Q: What does hybrid DFT (HSE06) give for Cs2SeTeS (space group Cc)?
A: The energy of formation is -0.85 eV/atom.

Task: estimate the MACE-MPA-0+D3(BJ) (machine-learned potential) result for ordered BeGe0.5Si0.5P2 (space group I-4).
Answer: energy of formation -0.33 eV/atom

Task: estimate the SOGGA result for In5AlP4Sb2 (space group Cm).
Answer: energy of formation -0.10 eV/atom

Q: What does DFT (LDA) give for PbIr (space group Cmcm) (remark: doubtful: it includes the strain energy of another functional's geometry)?
A: The energy of formation is 0.41 eV/atom.